Computed values

amorphous In-Zn-O with In:Zn = 1:2, Zn atom (bonded to 5 O; 3.22 Å from the defect) at interstitial H (charge -1; as H on metal; nearest metals Zn at 1.9 Å, In at 1.9 Å, Zn at 1.9 Å, Zn at 3.2 Å and Zn at 3.2 Å) by LAK on r²SCAN geometries (remark: such values missed their lab check; a learned potential made the glass; usually not the lowest form at this charge; includes a lasting rearrangement of the glass) => ⁶⁷Zn NMR quadrupolar coupling parameter C_Q 17.5 MHz
amorphous In-Ga-Zn oxide (In:Ga:Zn = 1:1:2), Zn atom (bonded to 4 O at 1.94 to 1.98 Å), defect-free, quenched sample 7 by r²SCAN (remark: such values missed their lab check; a learned potential made the glass) => ⁶⁷Zn NMR quadrupolar coupling parameter C_Q 7.0 MHz, EFG tensor asymmetry 0.42
amorphous In-Ga-Zn oxide (In:Ga:Zn = 1:3:6), Zn atom (bonded to 4 O; to 5 O without the defect; 3.68 Å from the defect) at an O vacancy with one H 3.7 Å away (charge -1; as H on metal; the missing O was bonded to 1 Ga and 3 Zn; the metals nearest to the vacant site are Ga at 1.3 Å, Ga at 1.7 Å, Zn at 2.3 Å, Zn at 3.3 Å and Zn at 3.4 Å) by r²SCAN (remark: such values missed their lab check; a learned potential made the glass; metals trap two of the electrons, and in HSE06 such forms are almost never as stable as charge +1) => ⁶⁷Zn NMR quadrupolar coupling parameter C_Q 43.3 MHz, EFG tensor asymmetry 0.37
a-In–Ga–Zn–O with cation ratio In:Ga:Zn = 1:1:4, Zn atom (with a share of the trapped electrons; neighbours O at 1.98, 1.98 and 2.16 Å; nearest metal Zn at 2.51 Å; 1.51 Å from the defect) at an O vacancy (charge 0; the missing O was bonded to 1 In and 3 Zn; nearest metals Zn at 1.5 Å, Zn at 1.6 Å, Zn at 1.6 Å, In at 2.4 Å and Zn at 3.6 Å) by HSE06 on r²SCAN geometries (remark: such values missed their lab check; a learned potential made the glass) => ⁶⁷Zn NMR quadrupolar coupling parameter C_Q 27.0 MHz, EFG tensor asymmetry 0.71
a-In–Ga–Zn–O with cation ratio In:Ga:Zn = 2:1:3, Zn atom (bonded to 4 O at 1.89 to 2.16 Å), defect-free, melt-quenched sample 6 by HSE06 on r²SCAN geometries (remark: such values missed their lab check; a learned potential made the glass) => ⁶⁷Zn NMR quadrupolar coupling parameter C_Q 28.4 MHz
amorphous Ga-Zn-O with Ga:Zn = 1:1, Zn atom (with a share of the trapped electrons; neighbours O at 1.99, 2.02 and 2.02 Å; nearest metal Ga at 2.62 Å; 1.97 Å from the defect) at an O vacancy with one H 2.2 Å away (charge -1; as H on metal; the missing O was bonded to 1 Ga and 3 Zn; the metals nearest to the vacant site are Ga at 1.5 Å, Zn at 1.7 Å, Zn at 1.8 Å, Zn at 2.0 Å and Ga at 3.3 Å) by LAK on r²SCAN geometries (remark: such values missed their lab check; a learned potential made the glass; metals trap two of the electrons) => ⁶⁷Zn NMR quadrupolar coupling parameter C_Q 21.0 MHz, EFG tensor asymmetry 0.46
amorphous In-Zn oxide (In:Zn = 1:1), Zn atom (bonded to 4 O at 1.91 to 2.05 Å), defect-free, quenched sample 7 by r²SCAN (remark: such values missed their lab check; a learned potential made the glass) => ⁶⁷Zn NMR quadrupolar coupling parameter C_Q 26.2 MHz, EFG tensor asymmetry 0.71
amorphous In-Zn-O with In:Zn = 1:3, Zn atom (bonded to 4 O; 3.94 Å from the defect) at an O vacancy with one H 4.1 Å away (charge -1; as H on metal; the missing O was bonded to 1 In and 3 Zn; the metals nearest to the vacant site are In at 1.4 Å, Zn at 1.8 Å, Zn at 2.1 Å, Zn at 2.7 Å and Zn at 3.3 Å) by LAK on r²SCAN geometries (remark: such values missed their lab check; a learned potential made the glass; it may ionize in a larger cell; metals trap two of the electrons, and in HSE06 such forms are almost never as stable as charge +1) => ⁶⁷Zn NMR quadrupolar coupling parameter C_Q 16.5 MHz
amorphous In-Zn oxide (In:Zn = 1:5), Zn atom (bonded to 4 O; 2.60 Å from the defect) at interstitial H (charge +1; as a hydroxyl; nearest metals Zn at 2.3 Å, Zn at 2.3 Å, Zn at 2.6 Å, Zn at 2.6 Å and Zn at 2.7 Å) by HSE06 on r²SCAN geometries (remark: such values missed their lab check; a learned potential made the glass) => ⁶⁷Zn NMR quadrupolar coupling parameter C_Q 17.6 MHz
amorphous In-Ga-Zn oxide (In:Ga:Zn = 2:1:2), Zn atom (neighbours O at 1.95, 1.97, 2.03 and 2.07 Å; nearest metal Zn at 2.88 Å; 2.66 Å from the defect) at interstitial H (charge +1; as a hydroxyl; nearest metals In at 2.6 Å, Zn at 2.7 Å, In at 2.7 Å, Ga at 2.7 Å and In at 3.0 Å) by HSE06 on r²SCAN geometries (remark: such values missed their lab check; a learned potential made the glass) => ⁶⁷Zn NMR quadrupolar coupling parameter C_Q 31.0 MHz, EFG tensor asymmetry 0.69
InGaZnO₄ quenched into the amorphous state at 3 K ps⁻¹, Zn atom (bonded to 4 O; 3.60 Å from the defect) at an O vacancy (charge +2; the missing O was bonded to 3 Ga; nearest metals Ga at 1.6 Å, Ga at 2.1 Å, Ga at 2.7 Å, Ga at 2.7 Å and In at 3.2 Å) by HSE06 on r²SCAN geometries (remark: such values missed their lab check; a learned potential made the glass; includes a lasting rearrangement of the glass) => ⁶⁷Zn NMR quadrupolar coupling parameter C_Q -13.7 MHz
amorphous Ga-Zn-O with Ga:Zn = 1:5, Zn atom (bonded to 4 O at 1.94 to 2.05 Å) (the lower in coupling of 2 such), defect-free, melt-quenched sample 6 by r²SCAN (remark: such values missed their lab check; a learned potential made the glass) => ⁶⁷Zn NMR quadrupolar coupling parameter C_Q -19.4 MHz, EFG tensor asymmetry 0.79
a-In–Ga–Zn–O with cation ratio In:Ga:Zn = 5:1:3, Zn atom (bonded to 4 O; 2.43 Å from the defect) at an O vacancy (charge +2; the missing O was bonded to 2 In and 2 Zn; nearest metals In at 2.1 Å, Zn at 2.4 Å, In at 2.6 Å, Zn at 2.8 Å and Zn at 2.8 Å) by r²SCAN (remark: such values missed their lab check; a learned potential made the glass; includes a lasting rearrangement of the glass) => ⁶⁷Zn NMR quadrupolar coupling parameter C_Q 29.5 MHz, EFG tensor asymmetry 0.68
amorphous In-Zn-O with In:Zn = 2:1, Zn atom (neighbours O at 1.89, 1.96 and 1.97 Å; H at 1.73 Å; nearest metal In at 2.98 Å; 1.73 Å from the defect) at interstitial H (charge -1; as H on metal; nearest metals Zn at 1.7 Å, In at 2.1 Å, In at 2.2 Å, In at 3.0 Å and In at 3.0 Å) by r²SCAN (remark: such values missed their lab check; a learned potential made the glass; usually not the lowest form at this charge) => ⁶⁷Zn NMR quadrupolar coupling parameter C_Q 20.8 MHz, EFG tensor asymmetry 0.49
amorphous Ga-Zn-O with Ga:Zn = 1:2, Zn atom (bonded to 4 O; 3.98 Å from the defect) at an O vacancy holding two H (charge 0; as two H on metals; the missing O was bonded to 1 Ga and 3 Zn; nearest metals Ga at 1.7 Å, Zn at 2.2 Å, Zn at 2.4 Å, Zn at 2.5 Å and Zn at 3.3 Å) by r²SCAN (remark: such values missed their lab check; a learned potential made the glass; includes a lasting rearrangement of the glass; the sign means little, as η is near 1) => ⁶⁷Zn NMR quadrupolar coupling parameter C_Q 12.2 MHz, EFG tensor asymmetry 0.95
amorphous In-Ga-Zn oxide (In:Ga:Zn = 5:1:6), Zn atom (bonded to 5 O; to 4 O without the defect; 2.43 Å from the defect) at an O vacancy holding one H (charge -1; as H on metal; the missing O was bonded to 4 In; nearest metals In at 1.5 Å, In at 2.1 Å, In at 2.2 Å, In at 2.5 Å and Zn at 3.7 Å) by HSE06 on r²SCAN geometries (remark: such values missed their lab check; a learned potential made the glass; it may ionize in a larger cell; metals trap two of the electrons, and in HSE06 such forms are almost never as stable as charge +1) => ⁶⁷Zn NMR quadrupolar coupling parameter C_Q -24.4 MHz
a-In–Ga–Zn–O with cation ratio In:Ga:Zn = 10:1:1, Zn atom (bonded to 4 O; 2.82 Å from the defect) at an O vacancy holding one H (charge -1; as H on metal; the missing O was bonded to 4 In; nearest metals In at 2.0 Å, In at 2.0 Å, In at 2.5 Å, In at 2.5 Å and Zn at 3.4 Å) by r²SCAN (remark: such values missed their lab check; a learned potential made the glass; it may ionize in a larger cell; metals trap two of the electrons, and in HSE06 such forms are almost never as stable as charge +1) => ⁶⁷Zn NMR quadrupolar coupling parameter C_Q 20.2 MHz, EFG tensor asymmetry 0.77
amorphous In-Ga-Zn oxide (In:Ga:Zn = 2:1:1), Zn atom (bonded to 4 O; to 5 O without the defect; 2.30 Å from the defect) at an O vacancy with one H 2.9 Å away (charge -1; as H on metal; the missing O was bonded to 2 In, 1 Ga and 1 Zn; the metals nearest to the vacant site are Ga at 1.6 Å, In at 1.9 Å, Zn at 2.3 Å, In at 2.3 Å and Zn at 3.0 Å) by HSE06 on r²SCAN geometries (remark: such values missed their lab check; a learned potential made the glass; it may ionize in a larger cell; metals trap two of the electrons, and in HSE06 such forms are almost never as stable as charge +1) => ⁶⁷Zn NMR quadrupolar coupling parameter C_Q -14.7 MHz
amorphous Ga-Zn oxide (Ga:Zn = 2:1), Zn atom (bonded to 3 O at 1.86 to 1.90 Å), defect-free, quenched sample 8 by r²SCAN (remark: such values missed their lab check; a learned potential made the glass) => ⁶⁷Zn NMR quadrupolar coupling parameter C_Q 58.2 MHz, EFG tensor asymmetry 0.16
amorphous Ga-Zn-O with Ga:Zn = 5:1, Zn atom (bonded to 4 O; 3.19 Å from the defect) at interstitial H (charge -1; as H on metal; nearest metals Ga at 1.5 Å, Zn at 2.1 Å, Ga at 2.5 Å, Ga at 2.8 Å and Ga at 2.9 Å) by HSE06 on r²SCAN geometries (remark: such values missed their lab check; a learned potential made the glass; usually not the lowest form at this charge) => ⁶⁷Zn NMR quadrupolar coupling parameter C_Q 9.9 MHz
a-In–Ga–Zn–O with cation ratio In:Ga:Zn = 3:1:1, Zn atom (bonded to 4 O; 3.06 Å from the defect) at an O vacancy (charge +2; the missing O was bonded to 2 In and 2 Zn; nearest metals Zn at 2.1 Å, In at 2.2 Å, In at 2.4 Å, Zn at 3.1 Å and In at 3.8 Å) by LAK on r²SCAN geometries (remark: such values missed their lab check; a learned potential made the glass) => ⁶⁷Zn NMR quadrupolar coupling parameter C_Q -18.9 MHz